V_N–H complex near the Si₃N₄/polar GaN interface, 1.4 Å into the GaN from interface 1, the Ga face, (0001), of GaN against Si3N4 / hybrid DFT (HSE06) (remark: one site in one model; the passivant doesn't stay bonded at the defect; the defect moves or rebonds away from this site; its depth differs with its charge; not checked against measurements) / detachment energy of hydrogen as a free atom, with the charge state staying at +1 2.44 eV / detachment energy of hydrogen as a free atom, with the charge state staying at 0 3.28 eV